revPBE predicts that alpha-Sr2VO4 (space group I4/mmm) has a net magnetic moment of 0.12 μB/atom. r2SCAN gives spinel NiCr2O4 (space group Fd-3m) (+4.5% biaxial strain in the (001) plane) a net magnetic moment of 0.57 μB/atom. As measured, unstrained NiCr2O4 (spinel, Fd-3m) has a saturation moment per atom of 0.0471 μB. PBE+U gives Cd2Fe2O5 (space group Cc) a net magnetic moment of 0.00 μB/atom. r2SCAN predicts that Sr2ZrRuO6 (space group I4/m) (+3.6% biaxial strain in the (001) plane) has a net magnetic moment of 0.20 μB/atom. PBE predicts that a sheet of TaVNb2S8 (+1.2% biaxial strain in its plane) has a net magnetic moment of 0.15 μB/atom. PBE predicts that Mn2FeAs3 (space group Pm) has a net magnetic moment of 0.64 μB/atom. PBE gives FeCo2Te4 (space group C2/m) (at 2.5 GPa) a net magnetic moment of 0.16 μB/atom. PBE+U predicts that Sr4Co6O13 (space group Fmm2) has a net magnetic moment of 0.00 μB/atom.